Calculated properties

PN2H (P212121); r²SCAN; elastic constant C11: 159 GPa; elastic constant C12: -25.6 GPa; elastic constant C13: 44.3 GPa; elastic constant C22: 140 GPa; elastic constant C23: 76.5 GPa; elastic constant C33: 165 GPa
Ni14IrPt (Amm2); r²SCAN; magnetic moment on the iridium atom: 0.53 μ_B; magnetic moment on the platinum atom: 0.27 μ_B
KTaI3Cl3 (R3m); r²SCAN+rVV10; valence-band separation E_v1 − E_v2: 0.00 eV
Y3MgRhIr2Zn2 (Amm2); r²SCAN; mean Y Bader volume: 15.1 Å³; mean Mg Bader volume: 6.6 Å³; mean Rh Bader volume: 27.4 Å³; mean Ir Bader volume: 30.9 Å³; mean Zn Bader volume: 16.5 Å³
LiMoFeAl (F-43m); r²SCAN; per-atom electron population of the occupied Mo(4d) states: 5.4; DOS-weighted average of E − E_F over occupied Mo 4d states: -2.51 eV; per-atom electron population of the occupied Fe(3d) states: 7.0; DOS-weighted average of E − E_F over occupied Fe 3d states: -1.84 eV; per-atom electron population of the occupied Al(3p) states: 2.5; DOS-weighted average of E − E_F over occupied Al 3p states: -2.87 eV
CuMg14ZnO16 (P4/mmm); r²SCAN; electron effective mass for density of states calculations: 5.0 m_e; conduction band effective density of states N_c at 300 K: 2.8e+20 cm⁻³; energy separation to the next conduction band of the same spin: 3.18 eV; effective mass of holes: 5.6 m_e; valence-band density-of-states effective mass: 6.1 m_e; N_v at 300 K: 3.8e+20 cm⁻³
Na4P2S6 (C2/m); r²SCAN; hole effective mass along b: 0.76 m_e; hole effective mass m_h* at 24° from the (100) normal: 3.5 m_e; m* of holes at 24° from the c-axis: 7.4 m_e
BaCa2LaTe4 (P2/m); r²SCAN+rVV10; free-carrier plasma frequency: 2.83 eV; rms band velocity at the Fermi level: 5.87 ×10⁵ m/s; ρ·λ: 36.3 ×10⁻¹⁶ Ω m²; minimum plasma frequency: 2.68 eV; maximum plasma energy ħω_p: 2.97 eV; ρ × λ (best axis): 33.8 ×10⁻¹⁶ Ω m²
MgHfSb (P4/nmm); r²SCAN; average partial charge on magnesium by Bader partitioning: 1.55 e; average partial charge on hafnium by Bader partitioning: 0.44 e; average partial charge on antimony by Bader partitioning: -1.98 e
Au2CuGa (P4/mmm); r²SCAN; density of states at the Fermi level: 0.27 per eV per atom
La3BiCu2O8 (P4mm); r²SCAN; net magnetic moment μ: 0.0 μB per atom
Sr2Pd4AgIn3 (P-4m2); r²SCAN; bare intraband plasma frequency ħω_p: 4.77 eV; lowest unscreened intraband plasma energy over electric-field directions: 3.77 eV; lowest bulk plasmon energy: 10.10 eV; plasmonic figure of merit −ε′/ε″ at 633 nm: 1.3; solar energy absorption of an opaque layer: 30 %; daylight transmission at 10 nm thickness: 47 %
Au2SiTe3 (Imm2); r²SCAN+rVV10; per-atom electron population of the occupied Au(5d) states: 9.7; DOS-weighted average of E − E_F over occupied Au 5d states: -4.23 eV; per-atom electron population of the occupied Si(3p) states: 2.5; per-atom electron population of the occupied Te(5s) states: 1.8; DOS-weighted average of E − E_F over occupied Te 5s states: -12.04 eV; per-atom electron population of the occupied Te(5p) states: 4.3
ZrTaCo (Fddd); r²SCAN; free-carrier plasma frequency: 2.08 eV; rms band velocity at the Fermi level: 1.92 ×10⁵ m/s; ρ·λ: 23.8 ×10⁻¹⁶ Ω m²; minimum plasma frequency: 1.92 eV; maximum plasma energy ħω_p: 2.24 eV; ρ × λ (best axis): 20.8 ×10⁻¹⁶ Ω m²
Ba3In2P4 (C2/c); r²SCAN+rVV10; elastic constant C11: 84.7 GPa; elastic constant C12: 21.7 GPa; elastic constant C13: 34.4 GPa; elastic constant C22: 107 GPa; elastic constant C23: 25.0 GPa; elastic constant C33: 65.8 GPa
SrZn2GaSi (I4mm); r²SCAN; elastic constant C11: 130 GPa; elastic constant C12: 30.7 GPa; elastic constant C13: 36.6 GPa; elastic constant C33: 135 GPa; elastic constant C44: 61.7 GPa; elastic constant C66: 43.3 GPa
Li2PaI6 (P-31c); r²SCAN+rVV10; electric field gradient (EFG) V_zz at iodine nuclei: 6.55 ×10²¹ V/m²; iodine electric field gradient (EFG) asymmetry parameter: 0.19; unsigned quadrupole coupling constant (QCC) of I: 109 MHz; highest ν_NQR(I): 32.5 MHz
Ca2FeN2 (Pnma); r²SCAN; energy separation to the next valence band of the same spin: 0.00 eV
PrNiC2 (Amm2); r²SCAN; free-carrier plasma frequency: 3.16 eV; rms band velocity at the Fermi level: 3.50 ×10⁵ m/s; ρ·λ: 18.6 ×10⁻¹⁶ Ω m²; minimum plasma frequency: 2.39 eV; maximum plasma energy ħω_p: 4.09 eV; ρ × λ (best axis): 11.3 ×10⁻¹⁶ Ω m²
C15H10F2N2O5 (Pc); r²SCAN+rVV10 shifted to the HSE06 gap; refractive index n for 589 nm light polarised at 44° to the c axis: 1.51; index of refraction at 589 nm along a principal axis tilted 38° from a: 2.02; n_b(589 nm): 2.07
Ca3Zn2Sb4 (C2/m); r²SCAN+rVV10; ρ × λ (worst axis): 242 ×10⁻¹⁶ Ω m²
GdPuMn2As2O2 (P4mm); r²SCAN; real relative permittivity (n² − k²) at 633 nm: 13; ε_2 at 633 nm: 5.7
SrMg2In4Al (R-3m); r²SCAN; imaginary part of the interband dielectric function at 0.5 eV: 105; imaginary part of the interband dielectric function at 0.75 eV: 98; imaginary part of the interband dielectric function at 1 eV: 54; imaginary part of the interband dielectric function at 1.25 eV: 42; imaginary part of the interband dielectric function at 1.5 eV: 32; imaginary part of the interband dielectric function at 2 eV: 26
K2PbBe2F8 (R-3m); r²SCAN+SOC; spin-orbit-induced spin splitting in the valence band: 0.00 meV; valence-band spin-splitting coefficient α: 0.00 eV Å; spin-splitting energy ΔE (CB): 0.00 meV; k-linear conduction-band spin-splitting coefficient: 0.00 eV Å
V3NiIr2 (Cmmm); r²SCAN; free-carrier plasma frequency: 4.98 eV; rms band velocity at the Fermi level: 3.80 ×10⁵ m/s; ρ·λ: 8.40 ×10⁻¹⁶ Ω m²; minimum plasma frequency: 3.82 eV; maximum plasma energy ħω_p: 5.81 eV; ρ × λ (best axis): 6.67 ×10⁻¹⁶ Ω m²
Sn2BiSb2 (R-3m); r²SCAN+rVV10; imaginary part of the interband dielectric function at 0.5 eV: 210; imaginary part of the interband dielectric function at 0.75 eV: 152; imaginary part of the interband dielectric function at 1 eV: 74; imaginary part of the interband dielectric function at 1.25 eV: 43; imaginary part of the interband dielectric function at 1.5 eV: 29; imaginary part of the interband dielectric function at 2 eV: 11
Ba2AgZn (Amm2); r²SCAN; formation enthalpy: -0.2 eV per atom
AsSe2 (C2/m); r²SCAN+rVV10 shifted to the HSE06 gap; long-wavelength refractive index: 4.06; ε_∞: 16.5; index of refraction n for 589 nm light: 5.03; static electronic birefringence: 1.309; Δn at 589 nm: 2.195; direct absorption edge (α = 1 μm⁻¹): 1.16 eV
TiNbN2 (P4/mmm); r²SCAN; colour parameter L*: 94; redness (a*): -2; CIE 1976 b* coordinate: 12; CIELAB chroma C*: 12
LaRu2IrB2 (Cmmm); r²SCAN; per-atom electron population of the occupied Ru(4d) states: 7.2; DOS-weighted average of E − E_F over occupied Ru 4d states: -2.40 eV; per-atom electron population of the occupied B(2p) states: 2.4; DOS-weighted average of E − E_F over occupied B 2p states: -3.99 eV
Sr3Au4In7 (C2/m); r²SCAN; free-carrier plasma frequency: 3.95 eV; rms band velocity at the Fermi level: 5.95 ×10⁵ m/s; ρ·λ: 20.7 ×10⁻¹⁶ Ω m²; minimum plasma frequency: 3.00 eV; maximum plasma energy ħω_p: 4.94 eV; ρ × λ (best axis): 13.5 ×10⁻¹⁶ Ω m²
Ba3Al2O5Cl2 (I213); r²SCAN shifted to the HSE06 gap; long-wavelength refractive index: 1.74; ε_∞: 3.04; index of refraction n for 589 nm light: 1.77; reciprocal dispersive power: 50; direct absorption edge (α = 1 μm⁻¹): 6.28 eV; theoretical blueshift of the absorption onset from the bandgap: 0.41 eV